First-principles data

| Crystal | Symmetry | System | Method | Remark | Change in the relaxed work of separation per Re atom (its segregation energy from the crystal to the new surface, negative if it embrittles) [eV] | Relative change in the relaxed work of separation (from the pure crystal's) [%] | Relaxed work of separation (both faces together) [J/m²] |
|---|---|---|---|---|---|---|---|
| tetragonal molybdenum disilicide | I4/mmm | decohesion at a (001) layer of rhenium atoms substituting for molybdenum, C11b structure, Re sheet of 2.44 nm⁻² or 1 per 4 primitive surface cells, uncharged cell, fracture plane between atomic layers spaced 1.33 Å, Si outermost on each face | r2SCAN meta-GGA | not checked against measurements | -0.15 | -1.2 | 4.87 |